The reaction O-H* + Mo(NtBu)2(NMe2)2 → O-Mo(NtBu)2(NMe2)* + HNMe2 (Mo(NtBu)2(NMe2)2 = bis(tert-butylimido)bis(dimethylamido)molybdenum) on methylated amorphous SiO2 as a model for SiOCH, with 2.8 Si–CH3 nm⁻² and 1.4 OH nm⁻² (A = 1.45 nm², P = 10 Pa) was studied in transition-state theory on optB88-vdW//r2SCAN+rVV10 (remark: r2SCAN+rVV10 missed its lab check on sticking probabilities; one patch of a glass that a learned potential made; the slab may have a lower form), where its log10 of the net rate per site in s⁻¹ at 150 °C, ignoring competing reactions equals 4.2, its log10 of the net rate per site in s⁻¹ at 250 °C, ignoring competing reactions equals 4.1, its log10 of the net rate per site in s⁻¹ at 350 °C, ignoring competing reactions equals 4.0 and its log10 of the net rate per site in s⁻¹ at 450 °C, ignoring competing reactions equals 3.6.